At the r²SCAN+rVV10//rev-vdW-DF2 level, cyclo[C(O)CCH₂CHCCCH₂CH₂]_ad + O_ad → cyclo[C(O)CCHCHCCCH₂CH₂]_ad + OH_ad on the (100) surface of Ir (remark: the same calculation in rev-vdW-DF2 missed its lab check) shows an Ea relative to separately adsorbed reactants of 1.34 eV.
According to optB88-vdW//rev-vdW-DF2, the step in which adsorbed CH₂CH and adsorbed O react to give adsorbed CH₂C and adsorbed OH on Rh(100) (remark: the same calculation in rev-vdW-DF2 missed its lab check) has an Ea relative to separately adsorbed reactants of 0.93 eV.
At the r²SCAN+rVV10//rev-vdW-DF2 level, the reaction Ru(acac)* + H* → Ru* + Hacac* on Al/Ru-terminated RuAl(110) (Hacac: acetylacetone (enol), acac: acetylacetonate) (remark: the same calculation in rev-vdW-DF2 missed its lab check; the saddle is only one stage's, and another may be higher; a much lower path may exist; DFT didn't follow the whole path; the slab's lower magnetic state isn't used) shows an Ea relative to separately adsorbed reactants of 2.14 eV.
According to RPBE//rev-vdW-DF2, the step in which adsorbed W(C₂H₅)Cl₅ and adsorbed H react to give adsorbed WCl₅ and adsorbed C₂H₆ on W(110) (remark: only an estimate, as no saddle converged) has an Ea relative to separately adsorbed reactants of 0.54 eV.